SrCu₂Te₂ in I4/mmm, tetragonal (uniaxial strain ∥ [100]: +2.4%) was studied in HSE06 (remark: without LO-TO splitting), where its highest phonon wavenumber at q = 0 (without LO–TO splitting) equals 137 cm⁻¹.
Within r²SCAN, CsK₂BiF₆ in R3, rhombohedral (remark: without LO-TO splitting) is found to have a highest phonon wavenumber at q = 0 (without LO–TO splitting) of 423 cm⁻¹.
Within PBEsol, Ca₃Zn₃BiSb₂H₃ in R3, rhombohedral (remark: without LO-TO splitting) is found to have a highest phonon wavenumber at q = 0 (without LO–TO splitting) of 1345 cm⁻¹.
CdHgSTe in Cm, monoclinic (+2.4% shear deformation between [010] and [001]) was studied in PBEsol (remark: without LO-TO splitting), where its highest phonon wavenumber at q = 0 (without LO–TO splitting) equals 274 cm⁻¹.